Calculated properties

HSE06 gives the S-F pair (S_Si–Fᵢ) in Si-I (charge 0, spin 1/2, about Cs symmetry, nucleus: Si with 4 Si at 2.36 to 2.37 Å, 5.88 Å from the atom with the most spin, mean of 2 alike) (remark: probably depends on the cell's size; sensitive to the k-mesh; the isotropic part lacks core polarization) a ²⁹Si Fermi contact term of -22.5 MHz and an anisotropic HF interaction constant b for ²⁹Si (defined by A∥ = a + 2b) of -0.32 MHz.
r²SCAN+rVV10 gives the band of the C-C stretch of CH3 bonded to C (mixed with the C-C stretch of CH2 bonded to C and Si; one mode per cell) at the reacting site after the step O-H* + Si(nPr)Cl3 → O-Si(nPr)Cl2* + HCl on α-cristobalite SiO₂(101) with a single-silanol density of 4.9 nm⁻² (1.6 nm² supercell) (remark: not checked against measurements; the product may have lower forms) an infrared intensity I⊥ (per cell, field perpendicular to the surface plane) of 0.1 km/mol.
DD-r²SCAN predicts that Bi incorporated on the Zn sublattice (Bi_Zn) in wurtzite ZnO (spin-polarized, total moment 1 μB at charge state +2 and 0 μB at charge state +1) has a mass-weighted lattice relaxation ΔQ between the +2 and +1 charge states of 1.65 amu^½ Å and a maximum atomic displacement between charge states +2 and +1 of 0.15 angstrom.
harmonic transition-state theory on RPBE//rev-vdW-DF2 predicts that HCOOH* → HCOO* + H* on Rh(211) precovered with 5.6 Cl/nm² (1.07 nm² surface supercell) (remark: any barrier to entering the layer is left out) has a log10 of the reactive sticking coefficient at 300 °C, neglecting site blocking by the layer of -11.5.
optB88-vdW//rev-vdW-DF2 gives the reaction (CH3)2NNH2* → CH3N(CH2)NH2* + H* on Mo(110) precovered with 5.3 I per nm² (1.12 nm² cell) (remark: the same calculation in rev-vdW-DF2 missed its lab check on clean surfaces' barriers; the barrier may be too high, as the path starts above the reactants' lowest state) a barrier height from the adsorbed reactant to the transition state of 0.95 eV and a change in apparent activation energy relative to the clean surface, both measured from the gas phase of 1.16 eV.
ωB97M-V/C-PCM//B3LYP-D4 predicts that the breaking of the W-O bond in a cluster model of WO₃, WO₂(OH)-OWO₂OH, on reaction with HF in the aqueous phase (no additional explicit waters, 1 M etchant, path with the incoming group binding the metal first) (remark: this method missed its lab check; includes the metal's uptake of water; the metal may hold too few waters; forms with a further bridge, which can be much lower, were left out) has a ΔGRC relative to isolated reactants (T = 25 °C) of 19.3 kJ/mol, a Gibbs free energy of the first transition state (W-F bond formation and H transfer) relative to the separated reactants at 25 °C of 16.5 kJ/mol, a ΔG of the intermediate vs. separated reactants (bond intact, new ligand other than H2O on the metal, 25 °C) of -40.2 kJ/mol, a Gibbs energy of the W–O cleavage transition state (TS2) at 25 °C measured from the reactants at infinite separation of 10.9 kJ/mol and a free energy of the product complex with respect to the isolated reactants at 25 °C of 8.4 kJ/mol.
r²SCAN on HSE06 geometries gives the Nb-H pair (Nb_Hf–Hᵢ) in monoclinic HfO₂ (P2₁/c) (charge -1, spin 1/2, about C1 symmetry, nucleus: O with 3 Hf at 2.14 to 2.19 Å, 1 Nb at 2.25 Å and 1 H at 2.26 Å, 2.25 Å from the atom with the most spin) an e²qQ/h for ¹⁷O of 0.90 MHz and a Voronoi spin population of the atom of 0.017 electrons.
ωB97X-D3(BJ) predicts that the transition state of the gas-phase protolysis V(N(CH3)2)4 + HCOOH → V(N(CH3)2)3(HCOO) + HN(CH3)2 (doublet PES) has a forming H–N bond length of 1.48 angstrom and a Mayer bond order of the forming H-N bond of 0.24.